First-principles data

[a learned potential, harmonic, on a structure that the potential relaxed and DFT didn't] CHo2N2O2 in P-3m1: minimum optical mode frequency at Γ from a machine-learning force field (MLFF, imaginary modes negative) = 94 cm-1, ML-potential frequency of the top Gamma-point phonon excluding the LO shift = 2110 cm-1, lowest vibrational wavenumber among modes that double the unit cell (machine-learned force field, negative when imaginary) = 14 cm-1, largest imaginary phonon frequency from a machine-learning potential (given as negative, 0 if none) = 0 cm-1, phonon ω_max (MLIP) = 2187 cm-1, MLIP-predicted mean phonon wavenumber = 450 cm-1
[a learned potential, harmonic, on a structure that the potential relaxed and DFT didn't] Ca5V3O13 in P63/m: minimum optical mode frequency at Γ from a machine-learning force field (MLFF, imaginary modes negative) = -21 cm-1, ML-potential frequency of the top Gamma-point phonon excluding the LO shift = 943 cm-1, lowest vibrational wavenumber among modes that double the unit cell (machine-learned force field, negative when imaginary) = 25 cm-1, largest imaginary phonon frequency from a machine-learning potential (given as negative, 0 if none) = -21 cm-1, phonon ω_max (MLIP) = 943 cm-1
[a learned potential, harmonic, on a structure that the potential relaxed and DFT didn't] Ca3F3N in Pm-3m: minimum optical mode frequency at Γ from a machine-learning force field (MLFF, imaginary modes negative) = 149 cm-1, ML-potential frequency of the top Gamma-point phonon excluding the LO shift = 409 cm-1, lowest vibrational wavenumber among modes that double the unit cell (machine-learned force field, negative when imaginary) = 102 cm-1, largest imaginary phonon frequency from a machine-learning potential (given as negative, 0 if none) = 0 cm-1, phonon ω_max (MLIP) = 565 cm-1, MLIP-predicted mean phonon wavenumber = 260 cm-1
[a learned potential, harmonic, on a structure that the potential relaxed and DFT didn't] Fe3Ni2 in P4/mmm: minimum optical mode frequency at Γ from a machine-learning force field (MLFF, imaginary modes negative) = 58 cm-1, ML-potential frequency of the top Gamma-point phonon excluding the LO shift = 302 cm-1, lowest vibrational wavenumber among modes that double the unit cell (machine-learned force field, negative when imaginary) = 28 cm-1, largest imaginary phonon frequency from a machine-learning potential (given as negative, 0 if none) = 0 cm-1, phonon ω_max (MLIP) = 313 cm-1, MLIP-predicted mean phonon wavenumber = 204 cm-1
[PET-MAD, harmonic, on a structure that the potential relaxed and DFT didn't] C2NbTh in R-3m: minimum optical mode frequency at Γ from a machine-learning force field (MLFF, imaginary modes negative) = 103 cm-1, ML-potential frequency of the top Gamma-point phonon excluding the LO shift = 620 cm-1, lowest vibrational wavenumber among modes that double the unit cell (machine-learned force field, negative when imaginary) = 75 cm-1, largest imaginary phonon frequency from a machine-learning potential (given as negative, 0 if none) = 0 cm-1, phonon ω_max (MLIP) = 620 cm-1, MLIP-predicted mean phonon wavenumber = 300 cm-1
[a learned potential, harmonic, on a structure that the potential relaxed and DFT didn't] BaCo2N2 in I4/mcm: minimum optical mode frequency at Γ from a machine-learning force field (MLFF, imaginary modes negative) = 67 cm-1, ML-potential frequency of the top Gamma-point phonon excluding the LO shift = 906 cm-1, lowest vibrational wavenumber among modes that double the unit cell (machine-learned force field, negative when imaginary) = 37 cm-1, largest imaginary phonon frequency from a machine-learning potential (given as negative, 0 if none) = 0 cm-1, phonon ω_max (MLIP) = 906 cm-1, MLIP-predicted mean phonon wavenumber = 319 cm-1
[a learned potential, harmonic, on a structure that the potential relaxed and DFT didn't] Bi2O2Se3Sr2 in C2/m: minimum optical mode frequency at Γ from a machine-learning force field (MLFF, imaginary modes negative) = 48 cm-1, ML-potential frequency of the top Gamma-point phonon excluding the LO shift = 562 cm-1, lowest vibrational wavenumber among modes that double the unit cell (machine-learned force field, negative when imaginary) = 10 cm-1, largest imaginary phonon frequency from a machine-learning potential (given as negative, 0 if none) = 0 cm-1, phonon ω_max (MLIP) = 570 cm-1, MLIP-predicted mean phonon wavenumber = 169 cm-1
[a learned potential, harmonic, on a structure that the potential relaxed and DFT didn't] Y2Zn3 in Cmcm: minimum optical mode frequency at Γ from a machine-learning force field (MLFF, imaginary modes negative) = 48 cm-1, ML-potential frequency of the top Gamma-point phonon excluding the LO shift = 208 cm-1, lowest vibrational wavenumber among modes that double the unit cell (machine-learned force field, negative when imaginary) = -29 cm-1, largest imaginary phonon frequency from a machine-learning potential (given as negative, 0 if none) = -29 cm-1, phonon ω_max (MLIP) = 214 cm-1